WSi2, step along [1-11] on the (110) surface, C11b type, unreconstructed surface, single-layer step
functional: RPBE on rescaled PBEsol geometries
remark: the same calculation in r2SCAN+rVV10 missed its lab check
E_step per unit length (extrapolated to L → ∞ from terrace widths L = 5.9–13.7 Å): 62.0 meV/Å

the reaction Al(C2H5)(CH3O)* → Al(C2H5)* + CH3O* on Al-terminated D023-ZrAl3(110)
functional: optB88-vdW//rev-vdW-DF2
remark: the same calculation in rev-vdW-DF2 missed its lab check
forward activation barrier from the adsorbed reactant: 0.63 eV

gaseous Cr(CO)4(PMe3)⁺, quartet, cation of: tetracarbonyl(trimethylphosphine)chromium
functional: ωB97M-V//ωB97X-D3(BJ)
remark: a ground state's spin is unsure
electronic energy difference E(doublet) − E(quartet): 0.05 eV

gas-phase dissociative electron attachment e⁻ + Sc(NEtMe)2(OH) → Sc(NEtMe)(OH) + NEtMe⁻
functional: B2GP-PLYP-D3(BJ)//ωB97X-D3(BJ)
remark: not checked against measurements
reaction threshold energy from thermochemistry at 0 K: 3.21 eV